Simulation summary

Within r²SCAN, Cl_Cu at the metastable Σ5 (310)[001] STGB in θ-CuAl₂ (solute on the roomiest Cu site, 0.91 nm² of boundary per solute atom) (remark: not checked against measurements; a lower structure may exist; the solute relaxes over 1 Å off that site) is found to have a segregation energy relative to a substitutional site in bulk CuAl₂ (negative = favorable segregation) of -1.83 eV.

S substituting for Cu at the metastable form of the coincidence interface of Al-terminated θ-CuAl2(001) with Ta-terminated WC-type TaN(0001) (substituting for Cu 3.2 Å from the interface plane, one solute atom per 1.08 nm², matched at 3:15 surface cells, rotated by 15°, TaN strained by 0.1% and -3.7%) was studied in r²SCAN (remark: not checked against measurements; an idealized interface, with no sites tried inside the TaN; the clean interface may be only metastable; the solute relaxes over 1 Å off that site), where its segregation energy relative to a substitutional site in bulk CuAl₂ (negative = favorable segregation) equals -1.45 eV.